DFT results

Tl₂Ag₂ThTe₄ in No. 12
functional: r²SCAN+rVV10
static relative permittivity: 24.5

AlAsO4 in I-4
functional: r²SCAN
static relative permittivity: 4.0

LiCaAs in P63/mmc
functional: r²SCAN+rVV10
static relative permittivity: 33.4

TaSbO4 in Pna21
functional: r²SCAN
static relative permittivity: 67.0

Rb₂Lu₂HfO₆ in No. 8
functional: r²SCAN+rVV10
static relative permittivity: 12.4

SrLa2Ga2O7 in I4/mmm
functional: r²SCAN
static relative permittivity: 30.0

SrRhIO6 in P312
functional: r²SCAN+rVV10
static relative permittivity: 8.9

K2SrCl4 in I-42d
functional: r²SCAN+rVV10
static relative permittivity: 7.6